Calculations on MoCl5 adsorbed on a full inhibitor layer of phenylphosphonic acid (bound by PhPO3H2 → PC6H6O3* + ½ H2; 2.0 per nm²), less one molecule per cell, on bare W(110) (1.48 nm² cell) with r2SCAN+rVV10 (remark: not checked against measurements) yield a molecular adsorption energy (negative if bound) of -6.79 eV.
Calculations on the reaction MoCl5 → MoCl4* + Cl* at a full inhibitor layer of octylphosphonic acid (bound by OctPO3H2 → PC8H18O3* + ½ H2; 5.0 per nm²), less one molecule per cell, on pristine (100) surface of TiN (1.78 nm² surface unit cell) with rev-vdW-DF2//r2SCAN+rVV10 (remark: not checked against measurements; an unconfirmed saddle) yield a saddle-point energy relative to the isolated reactants of -0.55 eV and an inhibitor-induced shift in transition-state energy (inhibited minus uninhibited surface, each at its best site) of 4.28 eV.
With ωB97M-V//r2SCAN+rVV10, we obtain for an inhibitor layer of dichlorodimethylsilane (bound by SiMe2Cl2 + H* → SiC2H6Cl* + HCl) on amorphous HfO2 with 6.7 OH per nm² (1.19 nm² cell) (remark: r2SCAN+rVV10 missed its lab check on layers' densities and losses; one patch of a glass that a learned potential made) an areal density at saturation (limit: no sites left, or further molecules bound more than 1.1 eV less strongly than the first) of 3.3 molecules per nm².
Calculations on the reaction O-H* + Ru(acac)3 → O-Ru(acac)2* + Hacac (Ru(acac)3 = tris(acetylacetonato)ruthenium) at a full inhibitor layer of (dimethylamino)trimethylsilane (bound by SiMe3(NMe2) + H* → SiC3H9* + C2H7N; 2.8 per nm²), less one molecule per cell, on non-crystalline SiO$_{2}$ with 4.1 surface OH groups per square nanometer (surface cell area 1.45 nm², p = 10 Pa) with transition-state theory on r2SCAN+rVV10 (remark: not checked against measurements; crowded by its periodic images; from a constrained structure, not a true saddle; one patch of a glass that a learned potential made; the slab has a lower form; the top may be a constrained point on the way into the layer; with estimated vibrations) yield a log10 of the first-order pre-exponential factor for reaction of the adsorbed species in s⁻¹ at 250 °C of 11.0 and a log10 of the first-order rate constant for reaction of the adsorbed species, in s⁻¹, at 250 °C of -4.7.
With transition-state theory on r2SCAN+rVV10, we obtain for tricarbonyl(trimethylenemethane)ruthenium adsorbed on a full inhibitor layer of pinacolborane (bound by HBpin → BC6H12O2* + ½ H2; 2.5 per nm²), less one molecule per cell, on bare Ru(0001) surface (surface cell area 1.57 nm², p = 10 Pa) (remark: not checked against measurements; with estimated vibrations) a log10 of the equilibrium site occupancy (fraction of sites) by the intact molecule at 250 °C, neglecting reactions of 0.0.
Calculations on the reaction Si-H* + MoOCl4 → Si-MoOCl3* + HCl on Si(110):H with one Si–H bond per top-layer atom (surface cell area 1.25 nm², p = 10 Pa) with transition-state theory on HSE06-D3(BJ)//r2SCAN+rVV10 (remark: r2SCAN+rVV10 missed its lab check on sticking probabilities; a lower path may exist; a spin crossing wasn't calculated; its electronic state is in doubt) yield a log10 of the reaction probability at 250 °C of -5.6.
With ωB97M-V//r2SCAN+rVV10, we obtain for H2 adsorbed on amorphous Al2O3 with 7.2 OH per nm², carrying the product of O-H* + MoCp2H2 → O-MoH2(C5H5)* + CpH (1.11 nm² cell) (remark: not checked against measurements; one patch of a glass that a learned potential made; the slab has a lower form) a molecular adsorption energy (negative if bound) of -0.13 eV.
With optB88-vdW//r2SCAN+rVV10, we obtain for the reaction C6H5S* + H2O → PhSH + OH* at a full inhibitor layer of benzenethiol (bound by PhSH → C6H5S* + ½ H2; 5.4 per nm²) on bare Cu(111) surface (1.48 nm² surface unit cell) (remark: r2SCAN+rVV10 missed its lab check on layers' densities and losses; includes a rearrangement of the surface) an activation barrier from the adsorbed state of 0.58 eV.
With ωB97M-V//r2SCAN+rVV10, we obtain for the reaction Mo(CO)6 → Mo(CO)5* + CO on Si0.5Ge0.5(100), with OH on each dimer's Si and H on its Ge, on alternate sides of the row (1.22 nm² cell) (remark: not checked against measurements; one random arrangement of the alloy) a reaction energy to the adsorbed products, relative to the separated reactants of 0.08 eV, an energy of the separated products relative to the separated reactants of 0.28 eV and an energy cost of desorbing the volatile by-product of 0.20 eV.
Calculations on the reaction MoO2Cl2 → MoO2Cl* + Cl* at a full inhibitor layer of butylphosphonic acid (bound by BuPO3H2 → PC4H10O3* + ½ H2; 4.8 per nm²) on bare Pt(111) surface (surface cell area 1.67 nm², p = 10 Pa) with transition-state theory on r2SCAN+rVV10 (remark: not checked against measurements; from a constrained structure, not a true saddle; the top may be a constrained point on the way into the layer; with estimated vibrations) yield a log10 of the first-order pre-exponential factor for reaction of the adsorbed species in s⁻¹ at 400 °C of 13.6 and a log10 of the first-order rate constant for reaction of the adsorbed species, in s⁻¹, at 400 °C of 3.8.
Calculations on the reaction O-H* + Ru(EtCp)2 → O-Ru(EtCp)* + EtCpH (Ru(EtCp)2 = bis(ethylcyclopentadienyl)ruthenium) at a full inhibitor layer of butanethiol (bound by BuSH + OH* → C4H9S* + H2O; 5.8 per nm²), less one molecule per cell, on hydroxylated hexagonal La2O3(0001), with 10.0 OH per nm² (1.20 nm² cell) with optB88-vdW//r2SCAN+rVV10 (remark: not checked against measurements; from a constrained structure, not a true saddle; the slab has a lower form; the surface has many forms, and lower ones may exist) yield a saddle-point energy relative to the isolated reactants of 6.11 eV, an activation barrier from the adsorbed state of 7.19 eV and an inhibitor-induced shift in transition-state energy (inhibited minus uninhibited surface, each at its best site) of 5.03 eV.
With HSE06-D3(BJ)//r2SCAN+rVV10, we obtain for the reaction MoCl5 → MoCl4* + Cl* at a full inhibitor layer of (dimethylamino)trimethylsilane (bound by SiMe3(NMe2) + H* → SiC3H9* + C2H7N; 2.7 per nm²) on a-MoO$_{3}$ with 4.1 OH/nm² (Mo native oxide model) (1.46 nm² surface unit cell) (remark: not checked against measurements; a product has no bond to the surface, and might desorb; an electron may have moved between the precursor and the surface; its electronic state is in doubt; may be too low, as electrons probably enter the slab's coarsely sampled conduction band; one patch of a glass that a learned potential made) a reaction energy to the adsorbed products, relative to the separated reactants of -0.63 eV.